compound & space group & case & theory & remark & result \\
\hline
C6H8N10O10 & P-1 & - & r2SCAN+D3(BJ) & doubtful & hole effective mass (harmonic mean over directions) 2.641 m_0 \\
VNi2Te6 & C2/m & - & rVV10 & - & total magnetic moment per atom 0.20 Bohr magnetons per atom \\
SrRuFeO6 & P-31m & - & DFT-r2SCAN & not the ground state; doubtful & total magnetic moment per atom 0.32 Bohr magnetons per atom \\
AgC2N3 & Cmcm & +1% uniaxial strain along [001] & DFT-PBEsol & - & calculated minimum direct band gap 2.845 eV \\
Mn3Ga5 & Pmmm & - & DFT-r2SCAN & - & calculated electronic band gap 0.00 eV \\
ZnTiN2 & P3m1 & - & r2SCAN+rVV10 & - & m_e* 1.72 m_0 \\
Sn7S6Se & R-3 & +1.5% biaxial strain in the (11-20) plane & DFT-PBEsol & - & volume per atom 24.4 Å³ per atom \\
VNbC2 & P-6m2 & at 5 GPa & DFT-r2SCAN & - & volume per atom 9.9 Å³ per atom \\
C17H22B10 & P-1 & at p = 2 GPa & rev-vdW-DF2 & - & calculated minimum direct band gap 1.987 eV \\
NaNbS2 & P-6m2 & -3% (0001) biaxial strain, out-of-plane dimension fixed & DFT-HSE06 & - & m_e* 0.46 m_0 \\
Y2ScGaN4 & I-4m2 & - & DFT-PBEsol & - & calculated electronic band gap 0.55 eV \\
Sr3TiFe2O9 & P4/mmm & uniaxial strain ∥ [110]: +1.6%, transverse dimensions constant & DFT-HSE06 & - & total magnetic moment per atom 0.53 Bohr magnetons per atom \\
Zr3AlC & Pm-3m & - & DFT-PBEsol & - & ΔH_f -0.59 eV atom⁻¹ \\
FeCuC5N6O & I4mm & - & DFT-PBEsol & - & volume per atom 19.2 Å³ per atom \\
CdTiSi2O7 & C2 & on the lattice of CdZrSi2O7 & DFT-HSE06 & - & absorption edge at α = 10 μm⁻¹ 4.449 eV; spectral reflectance at 589 nm 9.965 %; n(589 nm) 1.923; Im(ñ) at 589 nm 0.000; n(193 nm) 1.907; Im(ñ) at 193 nm 0.577 \\
SnGe8C7 & P3m1 & - & DFT-HSE06 & - & density of states N(E) averaged over approximately E_F ± 0.4 eV 0.170 states/eV per atom \\